Relaxed structures from a DFT study of Y on Al's site at the threading edge (a-type) dislocation in AlN (P63mc)

They can include metastable forms and reference structures, such as a clean host or a free molecule. Learned potentials proposed many of the starting structures, and made any amorphous part.

The defect in the dipole's cell (Al339N340Y, charge -1, net moment 1 μB), relaxed in r2SCAN:
680
Lattice="26.4386 0 -0.0002 1.6211 26.9622 -0.0001 0 0 9.9566" pbc="T T T"
Al 19.909 22.059 0.023
N 8.989 9.063 1.825
N 22.207 16.203 1.843
N 20.893 19.042 1.787
N 23.555 18.986 1.808
N 24.271 21.915 1.828
N 20.049 21.951 1.835
N 22.173 0.148 1.901
N 18.901 0.185 1.9
N 25.491 0.276 1.898
N 2.37 0.435 1.897
N 15.573 0.38 1.899
N 5.685 0.604 1.899
N 12.256 0.578 1.899
N 8.97 0.675 1.901
N 20.556 2.82 1.896
N 23.792 2.83 1.898
N 0.633 2.943 1.898
N 17.312 2.903 1.899
N 3.947 3.109 1.9
N 14.007 3.087 1.901
N 7.305 3.313 1.903
N 10.654 3.307 1.903
N 19.001 5.52 1.895
N 22.178 5.479 1.893
N 25.366 5.52 1.895
N 2.157 5.648 1.9
N 15.796 5.642 1.9
N 5.452 5.864 1.908
N 12.512 5.865 1.909
N 8.984 6.253 1.936
N 20.658 8.189 1.885
N 23.721 8.181 1.885
N 17.616 8.289 1.886
N 26.776 8.271 1.886
N 3.34 8.46 1.883
N 14.631 8.475 1.883
N 6.217 8.748 1.86
N 11.761 8.756 1.86
N 22.196 10.88 1.875
N 25.183 10.931 1.876
N 19.215 10.959 1.877
N 1.692 11.114 1.879
N 16.279 11.151 1.88
N 4.596 11.366 1.875
N 13.378 11.385 1.875
N 7.491 11.618 1.861
N 10.485 11.623 1.861
N 20.723 13.609 1.863
N 23.681 13.582 1.863
N 17.814 13.829 1.875
N 26.602 13.768 1.873
N 3.068 14.017 1.878
N 14.905 14.05 1.877
N 5.994 14.231 1.874
N 11.979 14.245 1.874
N 8.987 14.309 1.872
N 25.096 16.398 1.861
N 19.329 16.483 1.864
N 1.543 16.676 1.876
N 16.427 16.725 1.875
N 4.483 16.874 1.878
N 13.485 16.899 1.878
N 7.476 16.98 1.878
N 10.492 16.987 1.878
N 26.37 19.327 1.873
N 18.037 19.379 1.87
N 2.887 19.509 1.879
N 15.065 19.55 1.878
N 5.915 19.629 1.882
N 8.976 19.679 1.883
N 12.036 19.651 1.882
N 16.867 22.135 1.877
N 27.442 22.059 1.89
N 4.201 22.218 1.889
N 7.379 22.315 1.89
N 10.542 22.336 1.889
N 13.7 22.275 1.888
N 22.15 24.382 1.908
N 18.737 24.649 1.895
N 25.563 24.582 1.898
N 2.433 24.735 1.894
N 15.437 24.837 1.894
N 5.712 24.89 1.895
N 8.958 24.977 1.895
N 12.187 24.96 1.895
Y 22.243 20.862 2.349
Al 22.211 17.946 2.447
Al 18.923 1.997 2.475
Al 22.171 1.958 2.476
Al 25.454 2.064 2.478
Al 2.321 2.223 2.478
Al 15.625 2.175 2.478
Al 5.654 2.403 2.478
Al 12.298 2.38 2.478
Al 8.977 2.487 2.478
Al 20.58 4.619 2.478
Al 23.778 4.628 2.479
Al 0.568 4.731 2.481
Al 17.375 4.703 2.479
Al 3.841 4.894 2.484
Al 14.115 4.877 2.483
Al 7.202 5.101 2.503
Al 10.762 5.097 2.502
Al 19.105 7.318 2.482
Al 22.187 7.275 2.481
Al 25.277 7.316 2.483
Al 1.909 7.437 2.486
Al 16.054 7.438 2.485
Al 4.908 7.628 2.488
Al 13.067 7.631 2.488
Al 7.735 7.932 2.495
Al 10.246 7.937 2.496
Al 20.684 9.982 2.479
Al 23.703 9.973 2.48
Al 17.692 10.088 2.481
Al 26.709 10.066 2.482
Al 3.226 10.257 2.481
Al 14.75 10.277 2.481
Al 6.127 10.523 2.478
Al 11.852 10.532 2.478
Al 8.989 10.761 2.477
Al 19.216 12.748 2.477
Al 22.195 12.663 2.474
Al 25.185 12.716 2.477
Al 1.683 12.91 2.478
Al 16.297 12.953 2.478
Al 4.592 13.155 2.479
Al 13.386 13.175 2.478
Al 7.507 13.369 2.481
Al 10.47 13.374 2.481
Al 23.695 15.35 2.47
Al 20.704 15.381 2.47
Al 17.818 15.628 2.476
Al 26.607 15.559 2.474
Al 3.066 15.813 2.478
Al 14.91 15.847 2.477
Al 6.003 16.006 2.481
Al 11.969 16.02 2.48
Al 8.986 16.079 2.481
Al 25.025 18.191 2.456
Al 19.411 18.284 2.482
Al 1.457 18.474 2.475
Al 16.506 18.523 2.476
Al 4.428 18.659 2.478
Al 13.527 18.685 2.477
Al 7.456 18.761 2.479
Al 10.5 18.769 2.478
Al 18.413 21.145 2.456
Al 25.875 21.084 2.451
Al 2.644 21.283 2.468
Al 15.245 21.332 2.469
Al 5.813 21.412 2.473
Al 12.105 21.436 2.474
Al 8.965 21.463 2.475
Al 23.968 23.636 2.462
Al 20.349 23.688 2.465
Al 27.261 23.834 2.467
Al 17.035 23.914 2.469
Al 4.106 24 2.472
Al 7.352 24.103 2.474
Al 10.567 24.125 2.474
Al 13.783 24.062 2.472
Al 22.154 26.234 2.471
Al 18.816 26.434 2.476
Al 25.486 26.36 2.477
Al 2.366 26.518 2.475
Al 15.496 26.63 2.473
Al 5.678 26.68 2.475
Al 8.959 26.774 2.475
Al 12.215 26.758 2.474
N 7.704 7.843 4.347
N 10.277 7.844 4.348
N 8.99 10.73 4.333
N 23.697 15.331 4.343
N 20.692 15.355 4.345
N 22.169 17.938 4.315
N 25.051 18.145 4.334
N 18.919 2.019 4.387
N 22.173 1.978 4.387
N 25.454 2.087 4.387
N 15.624 2.199 4.388
N 2.323 2.252 4.388
N 5.659 2.432 4.393
N 12.293 2.408 4.393
N 8.977 2.511 4.393
N 20.581 4.63 4.383
N 23.778 4.641 4.383
N 0.565 4.748 4.384
N 17.377 4.717 4.385
N 3.838 4.916 4.389
N 14.119 4.896 4.39
N 7.219 5.135 4.397
N 10.746 5.129 4.397
N 19.109 7.314 4.374
N 22.187 7.275 4.374
N 25.273 7.315 4.374
N 1.895 7.43 4.373
N 16.068 7.426 4.373
N 4.878 7.603 4.367
N 13.099 7.604 4.367
N 20.682 9.969 4.368
N 23.705 9.962 4.367
N 17.686 10.07 4.369
N 26.715 10.051 4.369
N 3.233 10.235 4.369
N 14.746 10.255 4.37
N 6.132 10.493 4.359
N 11.849 10.502 4.359
N 22.194 12.645 4.358
N 19.203 12.726 4.362
N 25.196 12.697 4.361
N 1.701 12.885 4.366
N 16.284 12.932 4.368
N 4.609 13.131 4.366
N 13.373 13.151 4.366
N 7.517 13.347 4.356
N 10.463 13.353 4.356
N 26.625 15.531 4.359
N 17.813 15.612 4.366
N 3.082 15.789 4.367
N 14.899 15.825 4.368
N 6.014 15.99 4.366
N 11.96 16.004 4.366
N 8.986 16.066 4.365
N 19.422 18.283 4.367
N 1.468 18.451 4.365
N 16.501 18.505 4.367
N 4.434 18.649 4.371
N 13.522 18.674 4.371
N 7.458 18.756 4.372
N 10.498 18.763 4.372
N 25.893 21.081 4.391
N 18.318 21.168 4.355
N 2.644 21.29 4.383
N 15.224 21.338 4.377
N 5.813 21.42 4.38
N 12.099 21.441 4.378
N 8.963 21.47 4.379
N 23.895 23.634 4.396
N 20.381 23.671 4.38
N 17.031 23.946 4.385
N 27.254 23.862 4.386
N 4.107 24.024 4.385
N 7.354 24.122 4.384
N 10.567 24.142 4.383
N 13.78 24.082 4.384
N 22.147 26.259 4.391
N 25.477 26.373 4.392
N 2.368 26.55 4.387
N 18.818 26.452 4.388
N 5.683 26.709 4.388
N 15.491 26.661 4.387
N 8.961 26.798 4.388
N 12.213 26.782 4.388
N 22.763 20.629 4.563
Al 5.438 5.872 4.944
Al 12.527 5.871 4.943
Al 8.985 6.309 4.864
Al 8.989 9.004 4.947
Al 22.198 16.231 4.941
Al 18.898 0.206 4.961
Al 22.173 0.165 4.961
Al 25.484 0.289 4.965
Al 15.575 0.398 4.963
Al 2.368 0.46 4.965
Al 5.685 0.626 4.964
Al 12.255 0.599 4.963
Al 8.97 0.693 4.963
Al 20.557 2.834 4.964
Al 23.793 2.847 4.963
Al 17.312 2.922 4.963
Al 0.63 2.963 4.965
Al 3.945 3.134 4.963
Al 14.01 3.107 4.961
Al 7.305 3.338 4.957
Al 10.654 3.33 4.956
Al 19.006 5.529 4.963
Al 22.179 5.489 4.964
Al 25.362 5.532 4.963
Al 2.145 5.66 4.96
Al 15.808 5.651 4.959
Al 20.659 8.188 4.967
Al 23.72 8.182 4.967
Al 17.621 8.284 4.968
Al 26.773 8.269 4.968
Al 3.333 8.447 4.969
Al 14.64 8.46 4.968
Al 6.22 8.714 4.96
Al 11.759 8.72 4.96
Al 22.195 10.877 4.967
Al 25.187 10.926 4.968
Al 19.211 10.952 4.968
Al 1.7 11.099 4.968
Al 16.274 11.137 4.967
Al 4.607 11.345 4.967
Al 13.369 11.363 4.967
Al 7.502 11.59 4.965
Al 10.475 11.595 4.965
Al 20.718 13.607 4.964
Al 23.682 13.582 4.964
Al 17.81 13.821 4.964
Al 26.612 13.755 4.965
Al 3.081 13.998 4.966
Al 14.895 14.032 4.966
Al 6.006 14.213 4.968
Al 11.969 14.226 4.968
Al 8.988 14.294 4.967
Al 25.093 16.39 4.957
Al 19.351 16.501 4.958
Al 1.545 16.658 4.965
Al 16.431 16.711 4.965
Al 4.487 16.859 4.969
Al 13.483 16.883 4.969
Al 7.478 16.97 4.97
Al 10.49 16.977 4.969
Al 23.535 18.982 4.958
Al 20.984 19.236 4.991
Al 26.338 19.301 4.96
Al 18.067 19.376 4.956
Al 2.871 19.499 4.97
Al 15.077 19.54 4.969
Al 5.908 19.626 4.97
Al 12.04 19.646 4.97
Al 8.975 19.676 4.97
Al 24.133 21.798 5.002
Al 19.982 21.882 5.037
Al 16.847 22.148 4.971
Al 27.412 22.063 4.962
Al 4.189 22.228 4.967
Al 7.375 22.324 4.968
Al 10.541 22.343 4.967
Al 13.697 22.281 4.967
Al 22.146 24.409 4.956
Al 18.751 24.642 4.97
Al 25.528 24.558 4.965
Al 2.421 24.753 4.966
Al 5.709 24.909 4.966
Al 15.439 24.858 4.965
Al 8.958 24.993 4.965
Al 12.188 24.976 4.965
N 6.217 8.747 6.838
N 11.762 8.757 6.838
N 8.989 9.063 6.803
N 7.491 11.618 6.84
N 10.485 11.623 6.839
N 20.726 13.614 6.842
N 23.682 13.58 6.839
N 22.216 16.201 6.8
N 25.103 16.387 6.836
N 19.359 16.522 6.846
N 23.605 18.963 6.829
N 26.382 19.315 6.843
N 18.053 19.395 6.842
N 22.171 0.148 6.878
N 18.9 0.194 6.878
N 25.483 0.261 6.877
N 2.368 0.432 6.876
N 15.57 0.387 6.876
N 5.684 0.603 6.878
N 12.255 0.579 6.878
N 8.97 0.675 6.879
N 20.558 2.821 6.875
N 23.791 2.829 6.875
N 0.63 2.938 6.877
N 17.311 2.906 6.877
N 3.946 3.107 6.878
N 14.006 3.089 6.878
N 7.305 3.313 6.881
N 10.653 3.307 6.881
N 19.001 5.521 6.873
N 22.179 5.479 6.871
N 25.366 5.519 6.873
N 2.156 5.646 6.878
N 15.796 5.644 6.879
N 5.452 5.863 6.887
N 12.511 5.866 6.887
N 8.984 6.253 6.914
N 20.658 8.189 6.863
N 23.721 8.181 6.863
N 17.617 8.291 6.864
N 26.776 8.27 6.864
N 3.34 8.458 6.861
N 14.632 8.477 6.862
N 22.196 10.88 6.853
N 25.184 10.93 6.854
N 19.216 10.962 6.855
N 1.693 11.112 6.858
N 16.282 11.156 6.859
N 4.597 11.366 6.853
N 13.379 11.386 6.853
N 17.822 13.842 6.855
N 26.604 13.764 6.851
N 3.069 14.016 6.856
N 14.907 14.053 6.855
N 5.994 14.231 6.852
N 11.981 14.245 6.852
N 8.988 14.309 6.85
N 1.545 16.673 6.855
N 16.435 16.73 6.853
N 4.484 16.874 6.856
N 13.489 16.898 6.856
N 7.477 16.98 6.857
N 10.493 16.987 6.857
N 21.015 19.205 6.883
N 2.892 19.51 6.856
N 15.072 19.549 6.858
N 5.916 19.63 6.86
N 8.978 19.679 6.862
N 12.039 19.651 6.861
N 24.129 21.805 6.924
N 19.983 21.983 6.865
N 16.85 22.138 6.873
N 27.422 22.053 6.867
N 4.196 22.217 6.868
N 7.378 22.315 6.868
N 10.541 22.336 6.868
N 13.695 22.275 6.868
N 22.138 24.405 6.881
N 25.527 24.535 6.878
N 2.424 24.728 6.874
N 18.735 24.665 6.876
N 15.436 24.841 6.874
N 5.71 24.889 6.873
N 8.957 24.977 6.874
N 12.187 24.961 6.874
Al 23.698 15.344 7.443
Al 20.715 15.387 7.443
Al 17.838 15.65 7.446
Al 22.227 17.923 7.411
Al 19.472 18.349 7.414
Al 16.527 18.528 7.447
Al 22.677 20.505 7.383
Al 25.881 21.054 7.436
Al 18.42 21.165 7.419
Al 2.638 21.282 7.446
Al 15.241 21.332 7.446
Al 23.881 23.602 7.446
Al 20.361 23.672 7.42
Al 27.247 23.826 7.447
Al 17.043 23.919 7.439
Al 13.784 24.063 7.45
Al 22.149 26.24 7.445
Al 25.471 26.334 7.449
Al 18.814 26.443 7.445
Al 18.923 2.002 7.453
Al 22.172 1.957 7.453
Al 25.45 2.056 7.455
Al 2.319 2.22 7.457
Al 15.624 2.179 7.454
Al 5.654 2.403 7.457
Al 12.297 2.381 7.456
Al 8.977 2.487 7.456
Al 20.581 4.619 7.457
Al 23.778 4.627 7.457
Al 0.567 4.728 7.459
Al 17.375 4.705 7.458
Al 3.841 4.893 7.462
Al 14.114 4.879 7.461
Al 7.201 5.101 7.482
Al 10.761 5.098 7.48
Al 19.105 7.319 7.46
Al 22.187 7.276 7.459
Al 25.277 7.315 7.461
Al 1.908 7.436 7.464
Al 16.054 7.439 7.463
Al 4.908 7.627 7.467
Al 13.067 7.632 7.466
Al 7.735 7.932 7.473
Al 10.246 7.938 7.474
Al 20.685 9.982 7.457
Al 23.703 9.973 7.457
Al 17.693 10.09 7.459
Al 26.709 10.065 7.46
Al 3.227 10.255 7.46
Al 14.752 10.28 7.458
Al 6.127 10.522 7.456
Al 11.853 10.533 7.456
Al 8.99 10.761 7.455
Al 22.196 12.663 7.451
Al 25.186 12.713 7.454
Al 19.219 12.752 7.454
Al 1.685 12.907 7.457
Al 16.302 12.961 7.454
Al 4.593 13.154 7.457
Al 13.389 13.177 7.456
Al 7.508 13.369 7.46
Al 10.471 13.375 7.459
Al 26.613 15.551 7.452
Al 3.069 15.811 7.456
Al 14.917 15.85 7.454
Al 6.004 16.006 7.459
Al 11.972 16.02 7.458
Al 8.987 16.079 7.459
Al 25.072 18.157 7.451
Al 1.47 18.471 7.453
Al 4.432 18.66 7.456
Al 13.533 18.685 7.454
Al 7.457 18.761 7.457
Al 10.502 18.769 7.457
Al 5.812 21.412 7.452
Al 12.103 21.436 7.453
Al 8.964 21.463 7.453
Al 4.103 23.999 7.45
Al 7.351 24.103 7.452
Al 10.567 24.125 7.453
Al 2.362 26.513 7.453
Al 15.497 26.633 7.451
Al 5.677 26.679 7.453
Al 8.959 26.774 7.453
Al 12.215 26.759 7.453
N 4.878 7.603 9.345
N 13.098 7.605 9.345
N 7.704 7.843 9.326
N 10.277 7.845 9.326
N 20.681 9.968 9.346
N 23.706 9.96 9.346
N 26.716 10.049 9.347
N 17.685 10.069 9.347
N 3.234 10.235 9.347
N 14.745 10.255 9.347
N 6.132 10.493 9.337
N 11.848 10.502 9.337
N 8.99 10.73 9.312
N 22.195 12.641 9.336
N 19.201 12.722 9.339
N 25.201 12.69 9.338
N 1.702 12.885 9.345
N 16.282 12.931 9.345
N 4.609 13.131 9.344
N 13.372 13.152 9.344
N 7.517 13.348 9.335
N 10.462 13.353 9.335
N 20.695 15.345 9.323
N 23.71 15.31 9.321
N 26.626 15.531 9.337
N 17.808 15.608 9.336
N 3.083 15.789 9.345
N 14.898 15.825 9.345
N 6.014 15.99 9.344
N 11.96 16.004 9.344
N 8.987 16.066 9.343
N 22.226 17.855 9.265
N 25.059 18.144 9.319
N 19.407 18.267 9.298
N 1.468 18.451 9.344
N 16.51 18.507 9.344
N 4.434 18.649 9.349
N 13.525 18.674 9.349
N 10.5 18.763 9.35
N 25.885 21.062 9.349
N 18.92 2.026 9.366
N 22.174 1.982 9.365
N 25.454 2.087 9.364
N 15.621 2.207 9.366
N 2.323 2.252 9.366
N 5.659 2.431 9.371
N 12.292 2.408 9.371
N 8.977 2.51 9.371
N 20.582 4.632 9.361
N 23.779 4.643 9.361
N 0.565 4.748 9.362
N 17.377 4.719 9.363
N 3.838 4.915 9.367
N 14.118 4.898 9.368
N 7.219 5.134 9.375
N 10.745 5.13 9.375
N 19.109 7.314 9.353
N 22.187 7.275 9.352
N 25.274 7.314 9.352
N 1.896 7.429 9.351
N 16.067 7.427 9.351
N 7.458 18.756 9.35
N 22.662 20.62 9.363
N 18.4 21.147 9.351
N 2.638 21.29 9.359
N 15.244 21.333 9.357
N 5.812 21.42 9.358
N 12.105 21.441 9.357
N 8.965 21.47 9.357
N 20.375 23.743 9.357
N 23.879 23.659 9.361
N 17.043 23.942 9.362
N 27.247 23.858 9.364
N 4.106 24.023 9.362
N 7.354 24.122 9.362
N 10.568 24.141 9.361
N 13.784 24.08 9.362
N 22.148 26.275 9.372
N 25.476 26.375 9.363
N 2.366 26.548 9.365
N 18.812 26.479 9.364
N 5.682 26.709 9.366
N 15.493 26.66 9.366
N 8.962 26.797 9.366
N 12.213 26.781 9.366
Al 8.985 6.309 9.843
Al 18.9 0.217 9.939
Al 22.177 0.171 9.938
Al 25.484 0.29 9.941
Al 15.57 0.41 9.942
Al 2.367 0.459 9.943
Al 5.685 0.625 9.942
Al 12.255 0.598 9.941
Al 8.971 0.692 9.941
Al 20.559 2.837 9.942
Al 23.794 2.849 9.942
Al 17.312 2.925 9.941
Al 0.63 2.963 9.942
Al 3.945 3.133 9.941
Al 14.008 3.111 9.94
Al 7.305 3.338 9.935
Al 10.654 3.33 9.934
Al 19.006 5.529 9.942
Al 22.18 5.489 9.943
Al 25.363 5.532 9.942
Al 2.145 5.659 9.938
Al 15.807 5.652 9.937
Al 5.438 5.872 9.922
Al 12.526 5.872 9.921
Al 20.659 8.188 9.945
Al 23.721 8.181 9.945
Al 17.621 8.283 9.946
Al 26.773 8.268 9.946
Al 3.333 8.447 9.947
Al 14.64 8.46 9.946
Al 6.22 8.714 9.938
Al 11.758 8.721 9.938
Al 8.989 9.004 9.925
Al 19.209 10.949 9.946
Al 22.195 10.873 9.946
Al 25.189 10.921 9.947
Al 1.701 11.099 9.946
Al 16.273 11.136 9.945
Al 4.608 11.345 9.945
Al 13.369 11.363 9.945
Al 7.502 11.59 9.944
Al 10.475 11.595 9.944
Al 20.717 13.596 9.943
Al 23.688 13.567 9.944
Al 17.807 13.816 9.94
Al 26.612 13.754 9.944
Al 3.081 13.998 9.945
Al 14.894 14.031 9.944
Al 6.006 14.213 9.947
Al 11.968 14.226 9.946
Al 8.987 14.294 9.945
Al 22.214 16.179 9.943
Al 25.094 16.386 9.943
Al 19.34 16.474 9.933
Al 1.546 16.657 9.944
Al 16.429 16.707 9.942
Al 4.487 16.86 9.948
Al 13.482 16.883 9.947
Al 7.478 16.97 9.948
Al 10.49 16.977 9.948
Al 20.977 18.977 9.928
Al 23.527 18.969 9.929
Al 2.871 19.499 9.95
Al 15.08 19.535 9.947
Al 5.908 19.626 9.949
Al 12.042 19.645 9.948
Al 8.976 19.676 9.948
Al 24.14 21.821 9.904
Al 16.863 22.143 9.941
Al 27.405 22.06 9.946
Al 4.187 22.227 9.945
Al 7.376 22.324 9.946
Al 10.544 22.342 9.946
Al 13.706 22.279 9.945
Al 22.156 24.436 9.935
Al 25.526 24.565 9.94
Al 18.734 24.692 9.939
Al 2.419 24.752 9.943
Al 5.709 24.908 9.944
Al 15.441 24.856 9.941
Al 8.959 24.992 9.944
Al 12.19 24.974 9.943
Al 26.34 19.297 9.951
Al 18.072 19.354 9.95
